double perovskite NbScSr<sub>2</sub>O<sub>6</sub> in P2<sub>1</sub>/c; r²SCAN; net magnetization 0.00 Bohr magnetons per atom